Computed values

At the r2SCAN level, BiTi2S [R-3m] shows a DOS at EF with SOC of 0.81 per eV per atom.
According to r2SCAN, Sc4Ir3Zn [R-3m] has a DOS at EF with SOC of 0.29 per eV per atom and a cohesive energy Ec including the spin-orbit interaction of 5.54 eV per atom.